Calculations on tetragonal W₂MoSi [P4₂/mmc] with PBEsol yield a formation energy of -0.20 eV/atom.
With r²SCAN, we obtain for monoclinic ordered Sn₀.₂₅Si₀.₅Ge₀.₂₅ [Cm] a formation energy of 0.09 eV/atom.
Calculations on monoclinic TaNbGe₃As [Cm] with r²SCAN yield a formation energy of -0.08 eV/atom.
With PBEsol+D3(BJ), we obtain for trigonal LiInAs [P-3m1] a formation energy of -0.39 eV/atom.
Calculations on orthorhombic Pb₄CdTe₅ [Immm] with r²SCAN yield a formation energy of -0.48 eV/atom.
Calculations on tetragonal Zr₄C₅ [I4/m] with r²SCAN yield a formation energy of -0.17 eV/atom.
With WC, we obtain for Sc2S2Se [Immm] a formation energy of -1.99 eV/atom.
Calculations on tetragonal K₂BaTa₂O₇ [I4/mmm] with MACE-MPA-0 (machine-learned potential) yield a formation energy of -2.88 eV/atom.
Calculations on orthorhombic RbTlInNbTe₄ [I222] with r²SCAN yield a formation energy of -0.59 eV/atom.
Calculations on cubic Ni₄InGe₃ [Im-3m] with PBEsol yield a formation energy of -0.08 eV/atom.
Calculations on In3Ga2As2P3 [R3m] with optB86b-vdW (remark: doubtful: it includes the strain energy of another functional's geometry) yield a formation energy of -0.21 eV/atom.
With r²SCAN+D4, we obtain for NaBaSF [P4/nmm] a formation energy of -2.68 eV/atom.
With HSE06, we obtain for tetragonal ordered Sc₀.₆₂₅Al₀.₃₇₅N [P4mm] a formation energy of -1.70 eV/atom.
Calculations on monoclinic Ru₂TiMoSi₄ [Pm] with PBEsol yield a formation energy of -0.51 eV/atom.
Calculations on tetragonal CaZn₄ [I4/mmm] with HSE06 yield a formation energy of -0.19 eV/atom.
With LDA, we obtain for BeHgMg2S4 [R3m] a formation energy of -1.02 eV/atom.